Ge₇Si in Cm, no. 8 (uniaxial strain ε = +1.5% along [100]) was studied in rSCAN, where its E_strained − E_unstrained equals 2.321 meV atom⁻¹ and its uniaxial stress (+ tensile, − compressive) equals 2.235 GPa.
Within DFT-HSE06, Sc₅Ag₄Zn in P4/mmm, no. 123 (uniaxial strain ε = -1.5% along [110]) (remark: doubtful) is found to have an E_strained − E_unstrained of 1.005 meV atom⁻¹.
Within Stillinger-Weber (force field), Cd₅Hg₃Se₆Te₂ in R3m, no. 160 ([11̄00] axis strained by +1.5%, remaining dimensions unchanged) is found to have an E_strained − E_unstrained of 1.643 meV atom⁻¹ and a uniaxial stress (+ tensile, − compressive) of 1.190 GPa.
In₂CoNiSn₂ in R3m, no. 160 (-0.8% equibiaxial strain in (112̄0)) was studied in PET-MAD-S 1.6 (machine-learned potential), where its E_strained − E_unstrained equals 1.455 meV atom⁻¹ and its average in-plane normal stress (+ tensile, − compressive) equals -1.481 GPa.
Within MACE-MPA-0 (machine-learned potential), HZO in Cmmm, no. 65 (shear strain of +1.5% between the [100] and [001] directions) is found to have an E_strained − E_unstrained of 0.932 meV atom⁻¹ and a τ of 1.532 GPa.
Sc₅Ge₃ in P6₃/mcm, no. 193 (+3% equibiaxial strain in (0001)) was studied in DFT-PBEsol, where its E_strained − E_unstrained equals 25.07 meV atom⁻¹ and its average in-plane normal stress (+ tensile, − compressive) equals 6.452 GPa.
C₈H₆S₂ in P2₁/c, no. 14 (shear strain of +3.6% between the [001] and [010] directions) was studied in r2SCAN+D3(BJ), where its E_strained − E_unstrained equals 0.295 meV atom⁻¹ and its τ equals 0.230 GPa.
potassium tetrachloroplumbate(II) in C2/m, no. 12 (+0.8% equibiaxial strain in (001)) was studied in DFT-r2SCAN, where its E_strained − E_unstrained equals 0.178 meV atom⁻¹ and its average in-plane normal stress (+ tensile, − compressive) equals 0.220 GPa.
Within r2SCAN+D3(BJ), WTiS₂Se₂ in P6̄m2, no. 187 (+2.4% equibiaxial strain in (0001)) is found to have an E_strained − E_unstrained of 15.30 meV atom⁻¹ and an average in-plane normal stress (+ tensile, − compressive) of 5.080 GPa.
Within DFT-PBEsol, BaCaMnCoO5 in I4/mmm (+2% uniaxial strain along [001]) (remark: doubtful) is found to have an E_strained − E_unstrained of 2.259 meV atom⁻¹ and a uniaxial stress (+ tensile, − compressive) of 3.149 GPa.
Within PET-MAD-S 1.6 (machine-learned potential), Ti₃MoSi₄ in Pmmm, no. 47 (+3% equibiaxial strain in (001)) is found to have an E_strained − E_unstrained of 14.32 meV atom⁻¹ and an average in-plane normal stress (+ tensile, − compressive) of 5.063 GPa.
Within rev-vdW-DF2, LiH₂I in P2₁/m, no. 11 (+0.75% equibiaxial strain in (001)) is found to have an E_strained − E_unstrained of 0.216 meV atom⁻¹ and an average in-plane normal stress (+ tensile, − compressive) of 0.215 GPa.
Mg₃NbAu₄ in P4/mmm, no. 123 (+2% equibiaxial strain in (001)) was studied in MS-PBEl, where its E_strained − E_unstrained equals 3.691 meV atom⁻¹ and its average in-plane normal stress (+ tensile, − compressive) equals 1.380 GPa.
RbTiBr3 in P63/mmc (-2.4% biaxial strain in the (11-20) plane) was studied in PET-OMat-S (machine-learned potential), where its E_strained − E_unstrained equals 3.259 meV atom⁻¹ and its average in-plane normal stress (+ tensile, − compressive) equals -0.637 GPa.
Within HISS, Na2VS2F in C2/m (+3.38% shear strain between [010] and [100]) is found to have an E_strained − E_unstrained of 2.393 meV atom⁻¹ and a τ of 1.377 GPa.
Within PET-OMAD-S (machine-learned potential), Ag₂Ta₂Se₅S in Cm, no. 8 (uniaxial strain ε = -2% along [010]) is found to have an E_strained − E_unstrained of 2.756 meV atom⁻¹ and a uniaxial stress (+ tensile, − compressive) of -2.218 GPa.